Calculated properties

pristine (-111) facet of m-HfO2, O atom (in C12H10Co2O6; bonded to C; one of 3 alike) of reacted dicobalt hexacarbonyl tert-butylacetylene (rearranged), at a coverage of 0.76/nm²; r2SCAN on r2SCAN+rVV10 geometries (remark: other products may be lower); ground-state QTAIM charge of O: -1.15 e; range of initial-state O 1s core-level shifts among like atoms (max − min): 0.34 eV
additional O atom in a-Ru80P20, one cell, ground-state site, nearby Ru at 1.97, 2.01, 2.01 and 2.04 Å; r2SCAN (remark: a learned potential made the glass); Bader charge on O: -0.95 e; partial atomic volume Ω_O (rough estimate): 8.1 Å^3; largest displacement of any host atom (here Ru): 0.81 Å